Calculated properties

- clean RuAl(110), surface Al atom (bonded to 6 Ru and 3 Al, and to C and Co of the adsorbate; 0.1 Å below the adsorbate-free surface's top heavy atom) beside reacted Co(CO)3(NO) (split into C2CoNO3 (on Al and Ru) and CO (on Ru)), adsorbate coverage of 1.00 per nm²: r2SCAN ΔSCF on r2SCAN+rVV10 geometries (remark: its lab check passed, but had no case like this; other products may be lower) binding energy offset of the aluminum 2p3/2 photoemission peak from the substrate's own peak 0.40 eV, initial-state component of the Al 2p3/2 binding energy shift with respect to the substrate line 0.52 eV, Al 2p3/2 final-state shift vs. the substrate line -0.12 eV
- the aqueous cleavage of the Ga-P bond of Ga(OH)2(H2O)-PH2 (a cluster model of GaP) by OH⁻, 6 further explicit waters, etchant at 1 mol/L, hydrolysis: ωB97M-V/C-PCM//B3LYP-D4 (remark: this method missed its lab check; the metal has fewer neighbors than in many solids, so may react far more easily than its film; the metal may hold too few waters; ωB97M-V's barriers on metals are below measured ones) ΔG‡ at 25 °C (maximum rise in G from the reactants or any prior minimum) 85.1 kJ mol⁻¹, base-10 logarithm of the per-bond Eyring rate in s⁻¹ at 25 °C and an etchant concentration of 1 mol L⁻¹ -2.1